First-principles data

With DFT-PBEsol, we obtain for Heusler AlNi$_2$Ti (under biaxial strain of -1.6% in the (001) plane) a density of states within about 0.2 eV of the Fermi level of 0.847 states/eV per atom, a mean Fermi velocity of 2.877 10⁵ m/s, an energy relative to the unstrained cell of 3.767 meV/atom and a mean in-plane stress, positive in tension of -2.802 GPa.
With DFT-PBEsol, we obtain for cubic TlCuRb$_2$F$_6$ (Fm$\bar{3}$m) a density of states within about 0.2 eV of the Fermi level of 0.272 states/eV per atom, a spin polarisation near the Fermi level of -71.00 % and a largest spin moment on one atom of 0.283 μB.
With PBEsol+SOC, we obtain for UFe2Si2 (I4/mmm) a density of states within about 0.2 eV of the Fermi level of 1.072 states/eV per atom, a largest spin moment on one atom of 0.134 μB and a largest orbital moment on one atom, in size of 0.158 μB.
With DFT-r2SCAN, we obtain for rhombohedral Co$_3$Fe$_2$V$_2$ (R3m) a density of states within about 0.2 eV of the Fermi level of 0.992 states/eV per atom, a spin polarisation near the Fermi level of -31.63 % and a largest spin moment on one atom of 2.922 μB.
Calculations on GdMnRuGe2 (I-4m2) with DFT-r2SCAN yield a density of states within about 0.2 eV of the Fermi level of 0.280 states/eV per atom, a spin polarisation near the Fermi level of -36.24 % and a largest spin moment on one atom of 6.887 μB.
Calculations on hexagonal Hf$_2$CAs (P6$_3$/mmc) with WC yield a density of states within about 0.2 eV of the Fermi level of 0.501 states/eV per atom.
Calculations on cubic SnIr$_7$ (Fm$\bar{3}$m) with OFR2 yield a density of states within about 0.2 eV of the Fermi level of 0.785 states/eV per atom.
Calculations on rhombohedral Sn$_2$Hf$_2$C$_3$O (R$\bar{3}$m) (at 15 GPa) with DFT (LDA) yield a density of states within about 0.2 eV of the Fermi level of 0.318 states/eV per atom.
With DFT-PBEsol, we obtain for ZnIr2Ge (Fm-3m) a density of states within about 0.2 eV of the Fermi level of 0.415 states/eV per atom and a mean Fermi velocity of 3.536 10⁵ m/s.
With mTASK, we obtain for Sn2ZrS3Te3 (P3m1) a density of states within about 0.2 eV of the Fermi level of 0.149 states/eV per atom.
Calculations on tetragonal Ta$_2$Si (I4/mcm) (+0.8% strain applied along the [110] axis) with DFT-HSE06 yield a density of states within about 0.2 eV of the Fermi level of 0.386 states/eV per atom.
With DFT-HSE06, we obtain for monoclinic Bi$_4$Ag$_2$Au (C2/m) a density of states within about 0.2 eV of the Fermi level of 0.323 states/eV per atom.
With optPBE-vdW, we obtain for Ta2WTe3S3 (Cm) a density of states within about 0.2 eV of the Fermi level of 0.287 states/eV per atom.
Calculations on orthorhombic Au$_3$Cu$_2$Sb (Cmmm) with BEEF-vdW yield a density of states within about 0.2 eV of the Fermi level of 0.319 states/eV per atom.
With DFT-r2SCAN, we obtain for AuPd3 (Cmmm) (at 6 GPa) a density of states within about 0.2 eV of the Fermi level of 1.363 states/eV per atom and a mean Fermi velocity of 2.860 10⁵ m/s.
Calculations on tetragonal Sn$_2$CoCa (P4/nmm) (at 6 GPa) with r²SCAN+rVV10 yield a density of states within about 0.2 eV of the Fermi level of 0.620 states/eV per atom.